clean Si(001)-(2×1) with one subsurface As atom just below the reaction site, reaction SiH2Cl2(g) → SiHCl2* + H* (dissociative adsorption) at the two atoms of one dimer (bare Si and bare Si), A = 2.36 nm² per surface cell
functional: rev-vdW-DF2//r2SCAN+rVV10
remark: r2SCAN+rVV10 missed its lab check on barriers
energy barrier measured from the adsorbed state: 0.29 eV
apparent activation energy (TS relative to the separated reactants): -0.04 eV
energy barrier of the reverse step: 1.93 eV
energetic span δE, max(E_j − E_i) with state j after state i: 0.29 eV

bare Mo(110) surface, reaction GaMe3 → GaMe2* + Me* (dissociative adsorption), A = 1.12 nm² per surface cell
functional: r2SCAN+rVV10
remark: this method missed its lab check on barriers
energy barrier measured from the adsorbed state: 0.11 eV
apparent activation energy (TS relative to the separated reactants): -1.88 eV
energy barrier of the reverse step: 0.95 eV

(101) surface of α-cristobalite SiO2 with 4.9 Q³ silanols per nm², reaction O-GaMe2* + H → O-GaMe(CH2)* + H2 (hydrogen abstraction by a radical; following O-H* + GaMe3 → O-GaMe2* + CH4; the grafted Ga is bonded to one O and one OH of the surface), in-plane supercell area of 1.63 nm²
functional: rev-vdW-DF2//r2SCAN+rVV10
remark: not checked against measurements
reaction barrier with respect to the adsorbed initial state: 0.16 eV
ΔE‡ relative to separated reactants: 0.14 eV
reverse barrier (from an intermediate): 0.37 eV
overall ΔE‡ including the desorption step (greatest rise from any state to any that follows it): 0.16 eV

Hf2Si2O5N2 in non-crystalline form, reaction Hf-N + NH3 → Hf-NH2 + H-N of one molecule with one Hf-N bond, at one 2.01 Å bond picked for a low transition state and for a low product, with the attacked Hf bonded to 4 O and 2 N, and the leaving N to 2 Si and 1 Hf at angles of 121° and 138° to the bond
functional: rev-vdW-DF2 on r2SCAN+rVV10 geometries
remark: barely checked against measurements; a learned potential made the glass; other bonds change too; probably about 0.2 eV too low, to judge by coupled cluster on molecules; the search is unsure in glasses with a metal; includes the molecule's move from another atom, where it may react more easily; the attacked bond doesn't fully break; a higher saddle may lie on the way
activation energy relative to the molecule's lowest-energy state next to the bond: 1.15 eV

a-Si3N4 with coverages of 4.3 nm⁻² for F and 4.3 nm⁻² for NH, etch step (*N)SiF3 + H(g) → *NH + SiF3(g) (H• breaking the last Si-N back bond, from the N side; once the site has reacted with 2 HF), at a site with one Si that starts bonded to F at 1.57, F at 1.58, F at 1.58 and N at 1.67 Å, whose 1.67 Å bond breaks, 1.16 nm² cell
functional: RPBE//r2SCAN+rVV10
remark: r2SCAN+rVV10 missed its lab check on barriers; a lower path may exist; its edge-sharing tetrahedra may be unusually reactive; one patch of a glass that a learned potential made; one site of one small amorphous model; semilocal DFT tends to lower or remove radicals' barriers; the surface is metastable, as it has a lower form
activation energy E_a with respect to the adsorbed reactant state: 1.05 eV
E(TS) − E(separated reactants): 1.13 eV
transition-state energy relative to the adsorbed products: 1.39 eV
effective activation energy E_a,eff (largest rise from any state to any subsequent state, desorption included): 1.13 eV

Cl-covered W(110) (0.9 Cl atoms per nm² on the terrace), etch step *WOCl2 + *Cl → WOCl3(g) (the W is an adatom, and takes Cl from the terrace), surface area of 1.13 nm² per cell
functional: rev-vdW-DF2//r2SCAN+rVV10
remark: not checked against measurements; a higher saddle may lie on the way
activation energy barrier: 1.06 eV
E_TS − E_products(ads): 0.11 eV

mono-Cl-terminated Si(100)-(2×1) (one Cl bonded to each dimer atom), etch step (*Si)SiCl3 + Cl(g) → *Si• + SiCl4(g) (Cl• breaking the last Si-Si back bond; once the site has reacted with 2 Cl2; Ge in place of one of the site's Si neighbours), surface area of 1.18 nm² per cell
functional: r2SCAN+rVV10
remark: this method missed its lab check on barriers; a lower path may exist; includes the strain of a crowded layer; semilocal DFT tends to lower or remove radicals' barriers
energy barrier from the adsorbed state: 0.43 eV
E_TS − E_products(ads): 4.86 eV

stepped H-terminated 4H-SiC(0001) surface with bilayer-high steps, reaction CH3(g) + H* → CH4(g) (abstraction by a radical) at a surface C atom at a step's edge, A = 2.62 nm² per surface cell
functional: RPBE//r2SCAN+rVV10
remark: r2SCAN+rVV10 missed its lab check on barriers
energy barrier measured from the adsorbed state: 0.51 eV
apparent activation energy (TS relative to the separated reactants): 0.55 eV
barrier for the back reaction of the adsorbed products: 0.88 eV
E_a,overall incl. desorption (largest energy increase from any state to a later one): 0.55 eV

H/Si0.5Ge0.5(100)-(2×1) with 1 H on every dimer atom, reaction Si-H* + ZnEt2 → Si-ZnEt* + C2H6 (ligand exchange on a hydrogen-ended surface), A = 1.22 nm² per surface cell
functional: r2SCAN+rVV10
remark: not checked against measurements; one random arrangement of the alloy
energy barrier measured from the adsorbed state: 1.30 eV
apparent activation energy (TS relative to the separated reactants): 0.75 eV
barrier for the back reaction of the adsorbed products: 2.11 eV
E_a,overall incl. desorption (largest energy increase from any state to a later one): 1.30 eV

bare monoclinic HfO2(-111), ligand transfer O* + SOCl2 → O-SOCl* + Cl*, which hands Cl to a top Hf atom (originally bonded to 6 O), 1.31 nm² cell
functional: HSE06-D3(BJ)//r2SCAN+rVV10
remark: not checked against measurements; a higher saddle may lie on the way; the ligand ends on another atom; the saddle covers only a later part of the step
energy barrier from the adsorbed state: 0.10 eV
energy of the transition state relative to the isolated reactants: -1.24 eV
highest overall barrier between any state and a later state on the energy profile: 0.10 eV

TiO2 in non-crystalline form, reaction Ti-O + H2O → Ti-OH + H-O of one molecule with one Ti-O bond, one representative site, d(Ti–O) = 1.77 Å, ∠Ti–O–Ti = 155°, attacked Ti bound to 6 O, leaving O to 2 Ti
functional: r2SCAN on r2SCAN+rVV10 geometries
remark: barely checked against measurements; a learned potential made the glass; other bonds change too; probably about 0.2 eV too low, to judge by coupled cluster on molecules; the search is unsure in glasses with a metal; includes the molecule's move from another atom, where it may react more easily; the attacked bond doesn't fully break
activation energy relative to the molecule's lowest-energy state next to the bond: 0.84 eV

a-Ta2O5 with an OH site density of 4.7 sites/nm², reaction [C6H6N]* + MoCl5 → Cl* + [C6H6N]MoCl4 at a full inhibitor layer of aniline (bound by aniline + OH* → C6H6N* + H2O; 3.9 per nm²), less one molecule per cell,, A = 1.27 nm² per cell
functional: r2SCAN+rVV10
remark: not checked against measurements; an unconfirmed saddle; one patch of a glass that a learned potential made; the adsorbed precursor is ionized, so this holds only at about one per cell; the slab has a lower form
reaction barrier from the adsorbed state: 0.50 eV

Br-covered Co(0001) (1.2 Br atoms per nm² on the terrace), etch step *Co + *Br → CoBr(g) (the Co is an adatom, and takes Br from the terrace), surface area of 0.84 nm² per cell
functional: rev-vdW-DF2//r2SCAN+rVV10
remark: not checked against measurements
activation energy barrier: 0.29 eV

Si46N32C26H28 model of a-SiCN:H at 21 at% H, reaction Si-N + NH3 → Si-NH2 + H-N of one molecule with one Si-N bond, N bound to 3 Si is displaced from Si with 2 N and 2 C ligands, at a single representative 1.86 Å bond forming Si–N–Si angles of 117° and 128°
functional: PBE0-D3(BJ) on r2SCAN+rVV10 geometries
remark: barely checked against measurements; the glass is a bond-switching model; other bonds change too; this glass's gap and easiest reactions may be those of defects; probably about 0.2 eV too low, to judge by coupled cluster on molecules; a higher saddle may lie on the way
activation energy relative to the molecule's lowest-energy state next to the bond: 2.98 eV

a-Al2O3 with an OH site density of 7.2 sites/nm², reaction C6H15OSi* + H* → C6H16OSi at a full inhibitor layer of butyl(dimethylamino)dimethylsilane (bound by SiMe2(nBu)(NMe2) + H* → SiC6H15* + C2H7N; 2.7 per nm²), A = 1.11 nm² per cell
functional: r2SCAN+rVV10
remark: this method missed its lab check on layers' densities and losses; one patch of a glass that a learned potential made; the slab has a lower form
activation energy E_a: 0.44 eV
E_rxn, adsorbed final state: 0.30 eV
reaction energy ΔE, products fully separated: 1.52 eV
desorption energy of the gaseous by-product: 1.22 eV

amorphous MoO3 with 4.1 × 10¹⁴ OH/cm² (model of Mo native oxide), reaction [C4H9O3P]H* + HfCl4 → [C4H9O3P]HfCl3* + HCl at a full inhibitor layer of butylphosphonic acid (bound by BuPO3H2 + OH* → PC4H10O3* + H2O; 3.4 per nm²), A = 1.46 nm² per cell
functional: r2SCAN+rVV10
remark: not checked against measurements; a structure isn't fully relaxed; from a constrained structure, not a true saddle; one patch of a glass that a learned potential made
reaction barrier from the adsorbed state: 0.42 eV

hydrogenated amorphous silicon carbonitride (SiCN:H) with 39% H (modelled as Si36N22C28H54), reaction Si-CH3 + HBr → Si-Br + CH4 of one molecule with one Si-CH3 bond, at the bond with the lowest transition state found
functional: r2SCAN+rVV10
remark: barely checked against measurements; the glass is a bond-switching model; probably about 0.2 eV too low, to judge by coupled cluster on molecules; a higher saddle may lie on the way
activation energy relative to the molecule's lowest-energy state next to the bond: 0.68 eV

bare Cu(111), reaction EtSH → SEt* + H* (dissociative adsorption), 0.88 nm² cell
functional: RPBE//r2SCAN+rVV10
remark: r2SCAN+rVV10 missed its lab check on barriers
energy barrier measured from the adsorbed state: 0.58 eV
apparent activation energy (TS relative to the separated reactants): 0.64 eV
energy barrier of the reverse step: 0.85 eV
energetic span δE, max(E_j − E_i) with state j after state i: 0.64 eV

Ge(100) (2×1) reconstructed surface with every dimer atom capped by one H, reaction Ge-H* + SiH3Cl → Ge-SiH3* + HCl, A = 1.28 nm² per cell
functional: HSE06-D3(BJ)//r2SCAN+rVV10
remark: r2SCAN+rVV10 missed its lab check on barriers
reaction barrier from the adsorbed state: 1.72 eV
apparent barrier (transition state vs. separated reactants): 1.32 eV

AlN(10-10) with Al-NH2 and N-H surface groups, one on each top Al and N atom, reaction N-H* + MgCp2 → N-Mg(C5H5)* + CpH (first ligand exchange), A = 0.93 nm² per surface cell
functional: RPBE//r2SCAN+rVV10
remark: r2SCAN+rVV10 missed its lab check on barriers; a higher saddle may lie on the way
energy barrier measured from the adsorbed state: 0.82 eV
apparent activation energy (TS relative to the separated reactants): 1.54 eV
barrier for the back reaction of the adsorbed products: 0.27 eV
E_a,overall incl. desorption (largest energy increase from any state to a later one): 1.54 eV

CaMgSi2O6 in non-crystalline form, reaction Si-O + H2O → Si-OH + H-O of one molecule with one Si-O bond, attack at Si with 4 O nearest neighbors, breaking a typical 1.59 Å bond to O, which has 1 Si and 2 Ca neighbors and bond angles of 129° and 130° with that bond
functional: PBE0-D3(BJ) on r2SCAN+rVV10 geometries
remark: barely checked against measurements; a learned potential made the glass; other bonds change too; probably about 0.2 eV too low, to judge by coupled cluster on molecules; the search is unsure in glasses with a metal; the highest of 2 saddles; includes the molecule's move from another atom, where it may react more easily; the attacked bond doesn't fully break; a higher saddle may lie on the way
activation energy relative to the molecule's lowest-energy state next to the bond: 1.88 eV

clean (110) surface of InP, reaction AsH3(g) → AsH2* + H* (dissociative adsorption; AsH2 goes to the In atom and H to the P atom) at two bonded surface atoms (bare In and bare P), in-plane supercell area of 1.47 nm²
functional: rev-vdW-DF2//r2SCAN+rVV10
remark: r2SCAN+rVV10 missed its lab check on barriers
reaction barrier with respect to the adsorbed initial state: 1.02 eV
ΔE‡ relative to separated reactants: 0.49 eV
E_a (reverse): 1.40 eV

wurtzite CoO(0001) with 5.7 bridging OH per nm² (a model of native cobalt oxide), reaction MoCl5 → MoCl5* (between the inhibitors) at a full inhibitor layer of aniline (bound by aniline + OH* → C6H6N* + H2O; 3.6 per nm²), A = 1.40 nm² per cell
functional: optB88-vdW//r2SCAN+rVV10
remark: not checked against measurements; its electronic state is in doubt; the adsorbed precursor is ionized, so this holds only at about one per cell; the top may be a constrained point on the way into the layer; this method nearly closes the oxide's gap
reaction barrier from the adsorbed state: 0.58 eV

bare GaAs(110) surface, reaction Sn (adatom) + Ga (top layer) → Sn (top layer) + Ga (adatom) (an adatom's exchange into the top layer), A = 1.35 nm² per surface cell
functional: HSE06-D3(BJ)//r2SCAN+rVV10
remark: not checked against measurements
barrier height: 1.24 eV
energy barrier of the reverse step: 1.36 eV